DFT results

CsBrF2 (P63/mmc) / DFT-LDA / calculated lowest direct band-gap energy E<sub>dir</sub> 2.980 eV
SrIn2O4 (Pnma), +2.4% uniaxial strain along [001], other dimensions held / HSE / calculated lowest direct band-gap energy E<sub>dir</sub> 3.395 eV; vs expt.: unstrained SrIn2O4 (tunnel structure, Pnma): band gap = 3.6 eV
ordered Ba<sub>0.8</sub>Sr<sub>0.2</sub>O (I4/m) / MN15 / calculated lowest direct band-gap energy E<sub>dir</sub> 4.964 eV
KLiO (Cmce) / GW (G0W0 from PBEsol) / calculated lowest direct band-gap energy E<sub>dir</sub> 4.601 eV
AlGa<sub>3</sub>In<sub>2</sub>P<sub>6</sub> (P-4m2) / DD-RSH-CAM / calculated lowest direct band-gap energy E<sub>dir</sub> 2.133 eV
BIn<sub>2</sub>NP<sub>2</sub> (Cm) / HISS / calculated lowest direct band-gap energy E<sub>dir</sub> 1.152 eV
chalcopyrite-type P<sub>2</sub>SiZn / PBEsol0 / calculated lowest direct band-gap energy E<sub>dir</sub> 2.561 eV; vs expt.: smallest direct gap = 2.96 eV (298 K)
MgS<sub>2</sub>Se<sub>2</sub>Zn<sub>3</sub> (R3m) / HSE / calculated lowest direct band-gap energy E<sub>dir</sub> 2.575 eV
AsBi<sub>2</sub>Ca<sub>4</sub>Cd<sub>2</sub>Sb (Cm), lattice parameters set to Ca<sub>4</sub>Zn<sub>2</sub>SbAsBi<sub>2</sub> values / HSE / calculated lowest direct band-gap energy E<sub>dir</sub> 0.865 eV
ordered Ge<sub>0.25</sub>Si<sub>0.75</sub> (Cmcm), biaxially strained by -1.5% in the (001) plane / r²SCAN / calculated lowest direct band-gap energy E<sub>dir</sub> 0.580 eV
CaHgSe2 (R-3m) / GLLB-SC / calculated lowest direct band-gap energy E<sub>dir</sub> 1.697 eV
At<sub>2</sub>HSc (P6<sub>3</sub>/mmc) / HSE06+D3 / calculated lowest direct band-gap energy E<sub>dir</sub> 2.911 eV
AuI<sub>4</sub>In (I-4), lattice parameters set to AgInI<sub>4</sub> values / GGA-PBEsol / calculated lowest direct band-gap energy E<sub>dir</sub> 1.392 eV
chalcopyrite AuInS<sub>2</sub> / HSE / calculated lowest direct band-gap energy E<sub>dir</sub> 0.382 eV / hole conductivity effective mass (directional harmonic mean) 0.169 m_0
GeLi<sub>2</sub>S<sub>4</sub>Sn (I-42m) / OFR2 / calculated lowest direct band-gap energy E<sub>dir</sub> 1.881 eV
Pb6SSe5 (C2/m), -1% biaxial strain in the (100) plane / HISS / calculated lowest direct band-gap energy E<sub>dir</sub> 0.852 eV / total energy per atom referenced to zero strain 1.498 meV/atom / ⟨σ<sub>∥</sub>⟩ (tension positive) -0.846 GPa
MoS<sub>6</sub>SnW (Cm) / HSE06+D3(BJ) / calculated lowest direct band-gap energy E<sub>dir</sub> 0.992 eV
InO<sub>4</sub>P (I-4), lattice parameters set to GaPO<sub>4</sub> values / B1WC / calculated lowest direct band-gap energy E<sub>dir</sub> 5.788 eV
BeCdSe2 (P-4m2), on the lattice of BeZnSe2 / HSE / calculated lowest direct band-gap energy E<sub>dir</sub> 3.053 eV
Al<sub>3</sub>As<sub>5</sub>B<sub>2</sub> (R3m), +2.4% biaxial strain parallel to (10-10), zero out-of-plane strain / LAK / calculated lowest direct band-gap energy E<sub>dir</sub> 0.866 eV
half-Heusler BiRhTi / DFT-LDA / calculated lowest direct band-gap energy E<sub>dir</sub> 1.558 eV
Ge<sub>2</sub>Si (P3m1), biaxially strained by -2.25% in the (0001) plane / DFT-LDA / calculated lowest direct band-gap energy E<sub>dir</sub> 0.918 eV
AgAlO<sub>2</sub> (P6<sub>3</sub>/mmc) / WC / calculated lowest direct band-gap energy E<sub>dir</sub> 2.502 eV
Ag<sub>2</sub>NiO<sub>4</sub>Pt (P2/m), +1.5% uniaxial strain parallel to [010] / HSE / calculated lowest direct band-gap energy E<sub>dir</sub> 2.180 eV / total energy per atom referenced to zero strain 2.183 meV/atom / uniaxial stress (+ tensile, − compressive) 3.658 GPa